Calculated properties

Formula & Case & Method & Remark & Result \\
\hline
amorphous In-Ga-Zn oxide (In:Ga:Zn = 1:2:1) & O atom (bonded to 1 In and 2 Ga; 2.68 Å from the defect) at interstitial H (charge -1; as H on metal; nearest metals Ga at 1.5 Å, Zn at 2.3 Å, Ga at 3.1 Å, Ga at 3.2 Å and Ga at 3.2 Å) & DFT (r2SCAN) & such values missed their lab check; a learned potential made the glass; usually not the lowest form at this charge & ¹⁷O quadrupole coupling C_Q (eQV_zz/h) 6.06 MHz; η (EFG) 0.17 \\
a-InZnO (In:Zn = 2:1) & O atom (bonded to 3 In and 1 Zn; 2.86 Å from the defect) at an O vacancy holding one H (charge -1; as H on metal; the missing O was bonded to 3 In and 1 Zn; nearest metals In at 1.9 Å, In at 2.1 Å, In at 2.6 Å, Zn at 2.7 Å and In at 2.9 Å) & HSE06 on r2SCAN geometries & such values missed their lab check; a learned potential made the glass; it may ionize in a larger cell; metals trap two of the electrons, and in HSE06 such forms are almost never as stable as charge +1 & ¹⁷O quadrupole coupling C_Q (eQV_zz/h) -1.31 MHz \\
a-GaZnO (Ga:Zn = 1:5) & O atom (bonded to 4 Zn; 3.15 Å from the defect) at an O vacancy (charge +2; the missing O was bonded to 5 Zn; nearest metals Zn at 2.3 Å, Zn at 2.3 Å, Zn at 2.4 Å, Zn at 2.6 Å and Zn at 2.7 Å) & LAK on r2SCAN geometries & such values missed their lab check; a learned potential made the glass; includes a lasting rearrangement of the glass & ¹⁷O quadrupole coupling C_Q (eQV_zz/h) -2.73 MHz \\
a-In–Ga–Zn–O with cation ratio In:Ga:Zn = 2:1:2 & O atom (bonded to 1 In, 1 Ga and 1 Zn; 2.71 Å from the defect) at interstitial H (charge +1; as a hydroxyl; nearest metals Zn at 2.3 Å, Ga at 2.5 Å, Zn at 2.5 Å, In at 2.7 Å and Ga at 2.9 Å) & DFT (r2SCAN) & such values missed their lab check; a learned potential made the glass & ¹⁷O quadrupole coupling C_Q (eQV_zz/h) 4.64 MHz; η (EFG) 0.26 \\
amorphous InGaZnO4 (cooled at 3 K/ps) & O atom (bonded to 1 In, 2 Ga and 1 Zn; 3.79 Å from the defect) at an O vacancy with one H 3.4 Å away (charge -1; as H on metal; the missing O was bonded to 2 Ga and 2 Zn; the metals nearest to the vacant site are Zn at 1.3 Å, Zn at 1.6 Å, Ga at 2.3 Å, In at 2.8 Å and Ga at 3.2 Å) & DFT (r2SCAN) & such values missed their lab check; a learned potential made the glass; it may ionize in a larger cell; metals trap two of the electrons, and in HSE06 such forms are almost never as stable as charge +1; the sign means little, as η is near 1 & ¹⁷O quadrupole coupling C_Q (eQV_zz/h) -3.05 MHz; η (EFG) 0.90 \\
a-InGaO (In:Ga = 1:1) & O atom (bonded to 1 In and 2 Ga; 2.70 Å from the defect) at interstitial H (charge -1; as H on metal; nearest metals In at 1.8 Å, Ga at 2.9 Å, Ga at 3.0 Å, Ga at 3.2 Å and Ga at 3.3 Å) & DFT (r2SCAN) & such values missed their lab check; a learned potential made the glass; usually not the lowest form at this charge & ¹⁷O quadrupole coupling C_Q (eQV_zz/h) 5.14 MHz; η (EFG) 0.37 \\
a-In–Ga–Zn–O with cation ratio In:Ga:Zn = 5:1:6 & O atom (bonded to 1 In, 1 Ga and 1 Zn; to 1 In, 1 Ga and 2 Zn without the defect; 1.94 Å from the defect) at an O vacancy holding one H (charge +1; as H on metal; the missing O was bonded to 2 In and 2 Zn; nearest metals Zn at 2.0 Å, In at 2.1 Å, In at 2.1 Å, Ga at 3.7 Å and Ga at 3.7 Å) & HSE06 on r2SCAN geometries & such values missed their lab check; a learned potential made the glass; includes a lasting rearrangement of the glass & ¹⁷O quadrupole coupling C_Q (eQV_zz/h) 3.52 MHz \\
amorphous In-Ga-Zn oxide (In:Ga:Zn = 2:3:1) & O atom (bonded to 1 In and 2 Ga; 3.10 Å from the defect) at an O vacancy (charge 0; the missing O was bonded to 1 In and 2 Ga; nearest metals Ga at 1.5 Å, In at 1.9 Å, Ga at 2.4 Å, Ga at 3.3 Å and Ga at 3.7 Å) & HSE06 on r2SCAN geometries & such values missed their lab check; a learned potential made the glass & ¹⁷O quadrupole coupling C_Q (eQV_zz/h) 6.84 MHz \\
amorphous In-Ga oxide (In:Ga = 1:5) & O atom (bonded to 1 In and 2 Ga at 1.82 to 2.13 Å) (the highest in coupling of 3 such), defect-free, quenched sample 8 & HSE06 on r2SCAN geometries & such values missed their lab check; a learned potential made the glass & ¹⁷O quadrupole coupling C_Q (eQV_zz/h) 6.66 MHz \\
a-In–Ga–Zn–O with cation ratio In:Ga:Zn = 3:2:1 & O atom (bonded to 3 In and 1 Zn; 3.71 Å from the defect) at interstitial H (charge -1; as a hydroxyl; nearest metals In at 2.6 Å, Ga at 2.6 Å, In at 2.6 Å, In at 2.6 Å and Ga at 2.9 Å) & DFT (r2SCAN) & such values missed their lab check; a learned potential made the glass; it may ionize in a larger cell; metals trap two of the electrons, and in HSE06 such forms are almost never as stable as charge +1 & ¹⁷O quadrupole coupling C_Q (eQV_zz/h) -1.18 MHz; η (EFG) 0.55 \\
a-In–Ga–Zn–O with cation ratio In:Ga:Zn = 1:3:6 & O atom (bonded to 1 Ga and 3 Zn; 3.03 Å from the defect) at interstitial H (charge -1; as H on metal; nearest metals Zn at 1.6 Å, In at 2.2 Å, Zn at 2.6 Å, Ga at 2.7 Å and Ga at 3.1 Å) & LAK on r2SCAN geometries & such values missed their lab check; a learned potential made the glass; usually not the lowest form at this charge; includes a lasting rearrangement of the glass & ¹⁷O quadrupole coupling C_Q (eQV_zz/h) 2.57 MHz \\
amorphous In-Zn oxide (In:Zn = 5:1) & O atom (bonded to 4 In; to 3 In without the defect; 2.71 Å from the defect) at an O vacancy holding one H (charge +1; as H on metal; the missing O was bonded to 4 In; nearest metals In at 2.0 Å, In at 2.4 Å, In at 2.4 Å, In at 2.9 Å and In at 3.4 Å) & HSE06 on r2SCAN geometries & such values missed their lab check; a learned potential made the glass & ¹⁷O quadrupole coupling C_Q (eQV_zz/h) 2.63 MHz \\